| Compound | Space group | Theory | Calculated QP gap at the G0W0 level [eV] |
|---|---|---|---|
| Al(SO4)F | No. 2 | G0W0@r2SCAN | 10.84 |
| BiScS3 | No. 161 | G0W0@r2SCAN | 2.65 |
| ZnSbO2Cl | P21/m | G0W0@r2SCAN | 4.61 |
| LaWBO6 | No. 4 | G0W0@r2SCAN | 6.31 |